Computed values

PBE+D3(BJ) gives monoclinic Mo4Se4TeS3 (space group Cm) a shortest distance from Se to its first shell of neighbours of 2.514 Å and a longest distance from Se to its first shell of neighbours of 2.525 Å.
DFT-PBEsol predicts that ZnC2Se2 (space group Pc) has a shortest distance from Se to its first shell of neighbours of 1.918 Å and a longest distance from Se to its first shell of neighbours of 2.073 Å.